Computed values

PET-MAD-S 1.6 (machine-learned potential) run on hexagonal Ag3LaSi2 [P6/mmm, no. 191] (remark: without LO-TO splitting) finished: ω_max(Γ) = 253 cm^-1
MACE-MPA-0 (machine-learned potential) run on tetragonal AuI6Rb2Sb [P4/mmm, no. 123] (remark: without LO-TO splitting) finished: ω_max(Γ) = 101 cm^-1
SevenNet-l3i5 (machine-learned potential) run on cubic AlAuGa [F-43m, no. 216] (remark: without LO-TO splitting) finished: ω_max(Γ) = 175 cm^-1
DFT-LDA run on rutile GeO2 [P42/mnm], +2% uniaxial strain along [001] (remark: without LO-TO splitting) finished: ω_max(Γ) = 847 cm^-1 [measured: unstrained GeO2 (rutile, P42/mnm): highest zone-centre phonon 870 cm⁻¹ (B2g Raman)]
DFT (PBE) run on tetragonal ordered In0.5Al0.5P [P-4m2, no. 115], ε_biax = +0.5% in the (001) plane (remark: without LO-TO splitting) finished: ω_max(Γ) = 395 cm^-1
PBE+D3(BJ) run on PbHgTe2 [R3m] (remark: without LO-TO splitting) finished: ω_max(Γ) = 140 cm^-1
MACE-MPA-0 (machine-learned potential) run on Ti4InAlN2 [P-6m2] (remark: without LO-TO splitting) finished: ω_max(Γ) = 513 cm^-1
rev-vdW-DF2 run on hexagonal ordered W0.5Mo0.5SeTe [P-6m2, no. 187], biaxially strained by +2.4% in the (0001) plane, cell otherwise fixed (remark: without LO-TO splitting) finished: ω_max(Γ) = 319 cm^-1